According to r2SCAN+rVV10, a-(SnO2)0.6(ZnO)0.4 (remark: a learned potential made the glass) has a density of 6.378 g/cm³, a Young's modulus of 119.402 GPa, a mean coordination of the cations of 5.361, a mean bond length of 2.050 Å and a formation energy of -1.704 eV/atom.
According to r2SCAN+rVV10, a-Si91O9 (2.335 g/cm3) (remark: a learned potential made the glass) has a harmonic heat capacity (500 K) of 0.839 J/(g K) and a harmonic heat capacity (600 K) of 0.863 J/(g K).
According to r2SCAN+rVV10, amorphous Ge30As7S35Te28 (remark: a learned potential made the glass) has a harmonic heat capacity (100 K) of 0.212 J/(g K), a harmonic heat capacity (150 K) of 0.260 J/(g K), a harmonic heat capacity (200 K) of 0.287 J/(g K), a harmonic heat capacity (250 K) of 0.302 J/(g K), a harmonic heat capacity (300 K) of 0.312 J/(g K) and a harmonic heat capacity (400 K) of 0.322 J/(g K).
According to r2SCAN+rVV10, amorphous Al51Si39K10 oxide (remark: a learned potential made the glass) has a mean Born charge (Al) of 2.64 e, a mean Born charge (K) of 1.20 e, a mean Born charge (O) of -1.67 e and a mean Born charge (Si) of 3.07 e.